DFT results

* HfSnO4 (Cmmm), (100) surface, 10.3 Å film: DFT-PBE average nearest-neighbour interatomic distance 2.033 angstrom, slab thickness between the outermost nuclei 9.380 angstrom, min. internuclear distance 1.969 angstrom
* (001)-oriented rock-salt LuS surface (Fm-3m, no. 225), 13.3 Å thick: DFT-PBE (remark: doubtful: it includes the strain energy of another functional's geometry) surface energy 0.5 J m-2
* Al4P3As (P-4m2), neutral As vacancy, under +1.5% of biaxial strain in the (001) plane, 32-atom cell: DFT (r2SCAN) highest spin magnetic moment among all atomic sites 0.058 Bohr magnetons
* (11-20)-oriented ordered Ta₀.₅Nb₀.₅C surface (R-3m, no. 166), 7.9 Å thick: DFT-PBE mean density of states in a window of roughly ±0.2 eV centred on E_F 0.494 states/eV per atom
* ordered Hf₀.₅Zr₀.₅VTe₄ (P2/m, no. 10): DFT (LDA) magnetic moment 0.0 μ_B/atom
* Cd1 Cl2 (R-3m, no. 166), 2D sheet, layer count 1: PBE+D3(BJ) E_vac − E_CBM 4.0 eV
* TiGeSi (C2/c), (001) surface, 6.5 Å film: DFT (r2SCAN) mean density of states in a window of roughly ±0.2 eV centred on E_F 0.892 states/eV per atom
* Ge1 Mo1 Si5 W2 (Cm, no. 8): DFT-PBEsol mean density of states in a window of roughly ±0.4 eV centred on E_F 0.150 states/eV per atom, E_mix (ref. W₃GeSi₅ and Mo₃GeSi₅, both Cm) -1.050 meV per atom
* (010)-oriented ordered In₀.₂₅Al₀.₇₅As surface (Cm, no. 8), 8.2 Å thick: DFT (LDA) ionisation energy 5.4 eV
* (110)-oriented Fe1 Ru1 Sc1 Ta1 surface (P4mm, no. 99), 4.4 Å thick: SevenNet-l3i5 (machine-learned potential) surface energy 1.5 J m-2
* Si1 Ti1 (Cmmm, no. 65), neutral titanium-site vacancy (V_Ti), 32-site supercell, μ_Ti at the Ti-rich limit: DFT-PBEsol E_f 1.7 eV
* Al10 Mo1 Nb1 (R-3, no. 148), neutral molybdenum-on-niobium antisite defect (Mo_Nb), cell size N_atoms = 48: DFT (r2SCAN) mean density of states in a window of roughly ±0.4 eV centred on E_F 0.201 states/eV per atom